| Crystal | Space group | Case | Theory | Remark | Result |
|---|---|---|---|---|---|
| sinoite (Si2N2O) | - | complex formed by C on the N site and C on the N site (CN–CN), charge 0, spin 1, about C1 symmetry, nucleus: O with 2 Si at 1.62 Å, 2.77 Å from the atom with the most spin | hybrid DFT (HSE06) | - | ¹⁷O A_iso -13.0 MHz; ¹⁷O anisotropic hfi parameter (A∥ − a)/2 1.19 MHz; electric quadrupole interaction constant eQV_zz/h of O-17 -5.06 MHz; electric field gradient asymmetry parameter 0.15; site spin magnetisation (Voronoi-cell integration) 0.030 electrons; net s-electron spin within the atom's projector augmented-wave sphere 0.003 electrons |
| the reaction MoCl4* + SiI3* → MoCl3* + SiClI3* on Si-terminated Mo5Si3(110) | - | - | RPBE//rev-vdW-DF2 | this method puts whole depositions too far uphill; a bond is so stretched that an adsorbate may be little more than its pieces | reaction energy with each species adsorbed separately -1.22 eV |
| Ag | Fm-3m, #225 | Pt_Ag at the (111) CTB, vs. its position in the bulk host | RPBE on rescaled r2SCAN geometries (VASP) | not checked against measurements | site energy ΔE in a hexagonal (ABA) stacking environment, 0.0 Å from the central plane of the planar defect 0.014 eV; E_seg (cubic stacking, 2.4 Å from the fault midplane) 0.008 eV |
| otherwise clean AlN(10-10) surface | - | reaction OH* → O* + H* (decomposition of an adsorbed fragment; the group's H moves to a surface N atom that is three or more bonds from its site, and its O atom bonds to a surface Al atom that is two bonds from its site) at two bonded surface atoms (Al-OH and N-H), simulation cell of area 1.23 nm² | r2SCAN+rVV10 | - | ΔE_ZPE for the activation barrier -0.10 eV; zero-point correction to the reaction energy 0.02 eV |
| amorphous gallium zinc oxide with an atomic Ga:Zn ratio of 5:1 | - | Zn atom (bonded to 4 O; to 5 O without the defect; 3.46 Å from the defect) at an O vacancy (charge 0; the missing O was bonded to 3 Ga; nearest metals Ga at 1.5 Å, Ga at 1.7 Å, Ga at 2.9 Å, Ga at 3.0 Å and Zn at 3.5 Å) | DFT (r2SCAN) | not checked against measurements; a learned potential made the glass; with the core hole its sign may differ | initial-state zinc 1s core-electron binding energy minus its mean value in the film without defects 0.46 eV; initial-state ΔBE(Zn 1s) vs. the same atom without the defect 0.49 eV |
| amorphous indium zinc oxide with an atomic In:Zn ratio of 5:1 | - | O atom (neighbours Zn at 2.00 Å (which has 4 O), In at 2.11 Å (5 O), In at 2.19 Å (6 O), In at 2.41 Å (5 O); 3.24 Å from the defect) at an O vacancy (charge 0; the missing O was bonded to 3 In; nearest metals In at 1.7 Å, In at 1.8 Å, In at 2.1 Å, In at 3.5 Å and In at 3.8 Å), broadening of 1 eV, energy axis shifted so the ZnO peak matches experiment | r2SCAN with a full core hole | such values missed their lab check; a learned potential made the glass; it may ionize in a larger cell | oxygen K-edge XAS onset (0.25 Mb cross-section threshold) 531.32 eV; centroid energy of the O K-edge absorption spectrum between 528 and 548 eV 538.35 eV; energy of the 1st of 4 peaks in the oxygen K-edge X-ray absorption spectrum 533.3 eV; energy of the 2nd of 4 peaks in the O K-edge XANES 537.1 eV; O K-edge XAS peak energy E_peak (3rd of 4) 538.9 eV; O K-edge XANES peak energy (peak 4 of 4) 546.9 eV |
| Al(Me-amd)(N(CH3)2)2 on the mixed Al/Sc termination of Al3Sc(111) | - | Me-amd: N,N'-dimethylacetamidinate | rev-vdW-DF2 | this method missed its lab check on binding energies | Gibbs free energy change on adsorption (harmonic) at 200 °C and 10 Pa -0.14 eV; Gibbs free energy change on adsorption (harmonic) at 300 °C and 10 Pa 0.20 eV |
| bare MgO(100) | - | C atom (in C5HF6O2; bonded to 3 F and C; one of 2 alike) of reacted hexafluoroacetylacetone (enol) (split into C5HF6O2 (on Mg) and H (on O)), coverage 0.71 per nm² | HSE06 ΔSCF on r2SCAN+rVV10 geometries | its lab check passed, but had no case like this; other products may be lower; less sure, as electrons probably drifted into a level that the hole pulls down | C 1s core-level binding energy (CLBE, from the surface's pre-adsorption vacuum level, aligned to one measured peak) 297.46 eV |
| isolated Au adatom at a close-packed step edge of Ir(100) | - | - | r2SCAN+rVV10 | - | first-neighbor distance to Ir at the foot of the step 2.72 Å; atoms-in-molecules (Bader) charge at the step foot -0.10 e; absolute value of the Hirshfeld magnetic moment at the step's foot 0.00 μB |
| the reaction SiH3Cl* → SiH2Cl* + H* on Si-terminated MnP-type RhSi(011) (axes b < a < c) precovered with 4.4 PF3 per nm² | - | 1.58 nm² cell | optB88-vdW//rev-vdW-DF2 | the same calculation in rev-vdW-DF2 missed its lab check on clean surfaces' barriers | reverse barrier height, E_b,rev, from products at infinite separation on the surface 0.66 eV |
| the aqueous equilibrium [Mg(C4H5O6)(H2O)5]⁺ ⇌ [Mg(C4H4O6)(H2O)5] + H⁺ | - | ligand, in any protonation state: L-tartrate | ωB97M-V/SMD//B3LYP-D4 with 12 explicit outer waters | this method missed its lab check; the method's mean absolute error on like measurements is 1.6 log units | acid ionization constant (pK_a) at 25 °C -0.9; Δ_rG° at 25 °C -5.1 kJ mol⁻¹ |
| B substituting for Si at the Σ9 (221)[1-10] symmetric tilt grain boundary in fluorite CoSi2 | - | 2.36 solute atoms per nm² | LAK + Landauer transport | the same calculation in r2SCAN missed its lab check on pure metals' clean boundaries; may not be converged | ΔRA relative to the clean boundary -0.020 fΩ m²; area-specific resistance 2.03 fΩ m²; average reflection probability R 62.1 %; Landauer conductance divided by cross-sectional area 0.3059 ×10¹⁵ S/m² |